DFT results

| formula | symmetry | system | measured | theory | remark | result |
|---|---|---|---|---|---|---|
| Fe₆GeGa | P-6m2 | - | - | optB88-vdW | - | density of states within about 0.4 eV of the Fermi level 0.827 states/eV per atom; spin polarisation near the Fermi level -8.24 %; largest spin moment on one atom 2.095 μB |
| Sr5MgZn2 | Fmmm | neutral Mg vacancy, 32-atom cell | - | DFT-PBEsol | - | density of states within about 0.4 eV of the Fermi level 1.109 states/eV per atom |
| UBi2 | P4/nmm | - | ordered moment 2.1 μB (for U, 80 K) | DFT-PBEsol | not the ground state | density of states within about 0.4 eV of the Fermi level 2.361 states/eV per atom; spin polarisation near the Fermi level 78.13 %; largest spin moment on one atom 1.970 μB |
| Y₂AgGa₉ | P4/mmm | - | - | DFT-PBEsol | - | density of states within about 0.4 eV of the Fermi level 0.308 states/eV per atom |
| ZrCoSi | Pnma | Hf substituting for Zr, 1 in 8 | - | r2SCAN+rVV10 | - | density of states within about 0.4 eV of the Fermi level 0.647 states/eV per atom |
| PbCuAsF | P4/nmm | - | - | hybrid DFT (HSE06) | - | density of states within about 0.4 eV of the Fermi level 0.260 states/eV per atom |
| Ca₃LaAu₄ | Im-3m | neutral Va_Au center, supercell size: 32 atoms | - | DFT-PBEsol | - | density of states within about 0.4 eV of the Fermi level 0.670 states/eV per atom |
| NbV₂Ga₂ | P4/mbm | neutral antisite vanadium on the Nb sublattice, supercell size: 30 atoms | - | vdW-DF-cx | - | density of states within about 0.4 eV of the Fermi level 0.635 states/eV per atom |